{"compound": "Ca3Y3MgS8", "space_group": "R-3m, rhombohedral", "method": "DFT (r2SCAN)", "formation energy per atom [eV per atom]": -2.29}
{"compound": "LaY3Ga2", "space_group": "Pmc21", "method": "DFT (r2SCAN)", "formation energy per atom [eV per atom]": -0.51}
{"compound": "BaLa2Se3", "space_group": "P-3m1, trigonal", "method": "r2SCAN+rVV10", "formation energy per atom [eV per atom]": -2.30}
{"compound": "La3Ni3Sn", "space_group": "P63/m, hexagonal", "method": "DFT (r2SCAN)", "formation energy per atom [eV per atom]": -0.47}
{"compound": "Ta7Nb2Rh2", "space_group": "P-1, triclinic", "method": "DFT (r2SCAN)", "formation energy per atom [eV per atom]": -0.20}
{"compound": "Y3Pd3Ag2", "space_group": "P63/mcm, hexagonal", "method": "DFT (r2SCAN)", "formation energy per atom [eV per atom]": -0.62}
{"compound": "KMnPuCl6", "space_group": "P-31c, trigonal", "method": "r2SCAN+U", "formation energy per atom [eV per atom]": -2.14}
{"compound": "V3SeI7", "space_group": "P1", "method": "r2SCAN+U+rVV10", "formation energy per atom [eV per atom]": -0.58}